DFT results

Task: estimate the PBE0 result for Ga6AsP4Sb [P1] (remark: doubtful: it includes the strain energy of another functional's geometry).
Answer: mixing energy relative to Ga6P5Sb and Ga6As5Sb in the Cm structure -0.439 meV atom⁻¹

Task: estimate the HSE result for Ga6As3P2Sb [Cm].
Answer: mixing energy relative to Ga6P5Sb and Ga6As5Sb in the Cm structure 16.27 meV atom⁻¹